{"formula": "cubic diamond (carbon)", "case": "substitutional Nb, total spin moment of 0 μB in the +1 charge state and 1 μB in the 0 charge state", "xc": "r2SCAN", "mass-weighted displacement ΔQ between the charge states (+1/0) [amu^½ Å]": 5.15, "largest displacement of an atom between the charge states (+1/0) [Å]": 0.50}
{"formula": "gallium nitride (GaN)", "case": "H–P defect pair (H_i–P_N), spin state with total moment 1 μB for defect charge 0 and 0 μB for defect charge -1, metastable form of the defect at charge -1", "xc": "r2SCAN", "remark": "one charge is never the lowest (negative U)", "mass-weighted displacement ΔQ between the charge states (0/-1) [amu^½ Å]": 2.36, "largest displacement of an atom between the charge states (0/-1) [Å]": 0.53}
{"formula": "magnesium oxide (MgO)", "case": "substitutional Sn on the Mg site, total spin moment of 1 μB in the +1 charge state and 0 μB in the 0 charge state", "xc": "HISS", "remark": "one charge is never the lowest (negative U)", "mass-weighted displacement ΔQ between the charge states (+1/0) [amu^½ Å]": 1.28, "largest displacement of an atom between the charge states (+1/0) [Å]": 0.12}
{"formula": "2H-WS2", "sg": "P63/mmc", "case": "interstitial H, net spin 1 μB at charge 0 and 0 μB at charge -1", "xc": "r2SCAN", "mass-weighted displacement ΔQ between the charge states (0/-1) [amu^½ Å]": 1.19, "largest displacement of an atom between the charge states (0/-1) [Å]": 0.20}
{"formula": "silicon (Si)", "case": "Fe–Ga defect pair (Fe_i–Ga_Si), total spin moment of 4 μB in the +1 charge state and 3 μB in the 0 charge state", "xc": "DD-r2SCAN", "mass-weighted displacement ΔQ between the charge states (+1/0) [amu^½ Å]": 1.42, "largest displacement of an atom between the charge states (+1/0) [Å]": 0.15}
{"formula": "β-Ga2O3", "sg": "C2/m", "case": "S on O's site next to a vacancy of O, on the O site with 3 Ga neighbours at a mean 1.91 Å and the O site with 3 Ga neighbours at a mean 1.87 Å, net spin 1 μB at charge +1 and 0 μB at charge 0, in a metastable form at charge +1", "xc": "HSE06", "remark": "one charge is never the lowest (negative U)", "mass-weighted displacement ΔQ between the charge states (+1/0) [amu^½ Å]": 3.46, "largest displacement of an atom between the charge states (+1/0) [Å]": 0.28}
{"formula": "ceria (CeO2)", "sg": "Fm-3m", "case": "Sc on Ce's site, net spin 1 μB at charge 0 and 0 μB at charge -1", "xc": "DD-r2SCAN", "mass-weighted displacement ΔQ between the charge states (0/-1) [amu^½ Å]": 3.02, "largest displacement of an atom between the charge states (0/-1) [Å]": 0.26}
{"formula": "zinc blende SiGe", "case": "vacancy–B defect pair (V_Ge–B_Ge), chemically ordered alloy, total spin moment of 0 μ_B in the -1 charge state and 1 μ_B in the -2 charge state, with the -1 state in a metastable geometry", "xc": "HISS", "remark": "the same atoms are lower as another defect; the spin is unsure; the pair isn't bound at some charges", "mass-weighted displacement ΔQ between the charge states (-1/-2) [amu^½ Å]": 1.79, "largest displacement of an atom between the charge states (-1/-2) [Å]": 0.28}
{"formula": "rhombohedral LaAlO3", "sg": "R-3c", "case": "N on O's site, net spin 1 μB at charge +4 and 0 μB at charge +3", "xc": "r2SCAN", "remark": "it has rearranged away from the named sites; one charge would lose its carrier to a band", "mass-weighted displacement ΔQ between the charge states (+4/+3) [amu^½ Å]": 2.68, "largest displacement of an atom between the charge states (+4/+3) [Å]": 0.20}
{"formula": "HfZrO4", "sg": "Pc", "case": "Y on Zr's site next to a vacancy of O, on the O site with 1 Hf + 2 Zr neighbours at a mean 2.11 Å, net spin 1 μB at charge +2 and 0 μB at charge +1", "xc": "HSE06", "mass-weighted displacement ΔQ between the charge states (+2/+1) [amu^½ Å]": 3.18, "largest displacement of an atom between the charge states (+2/+1) [Å]": 0.21}
{"formula": "4H-silicon carbide", "case": "substitutional vanadium on the Si site next to substitutional As on the Si site, on a hexagonal Si lattice site and a quasi-cubic Si lattice site, respectively, total spin moment 0 μB in the +2 charge state and 1 μB in the +1 charge state", "xc": "DD-r2SCAN", "remark": "the pair isn't bound at some charges", "mass-weighted displacement ΔQ between the charge states (+2/+1) [amu^½ Å]": 0.65, "largest displacement of an atom between the charge states (+2/+1) [Å]": 0.06}
{"formula": "rutile tin dioxide", "sg": "P42/mnm, No. 136", "case": "substitutional Mg on the Sn site, total spin moment of 2 μB in the 0 charge state and 1 μB in the -1 charge state", "xc": "HSE06", "mass-weighted displacement ΔQ between the charge states (0/-1) [amu^½ Å]": 3.07, "largest displacement of an atom between the charge states (0/-1) [Å]": 0.17}